Computed values

DFT (r2SCAN) run on α-arsenic (remark: it relaxed far from the starting structure) finished: elastic constant C33 = 7.5 GPa, elastic constant C44 = 1.5 GPa; vs lab value: C33 = 58.7 GPa (trigonal, single crystal, 298 K), C44 = 22.5 GPa (trigonal, single crystal, 298 K)
vdW-DF-cx run on Na (sodium) (No. 229) finished: elastic constant C33 = 7.9 GPa
MS2 run on rhombohedral germanium telluride finished: elastic constant C33 = 56.9 GPa, elastic constant C44 = 47.4 GPa, elastic constant C66 = 46.6 GPa
r2SCAN+D3 run on C15 Cu2Mg finished: elastic constant C33 = 157 GPa, elastic constant C44 = 52.6 GPa, elastic constant C66 = 52.6 GPa; vs lab value: C44 = 42.3 GPa